First-principles data

## RbLiCd3O4 [No. 8]
DFT-PBEsol results
isotropic aggregate VS: 2.102 km/s
Debye temperature ΘD from the average sound velocity: 283.1 K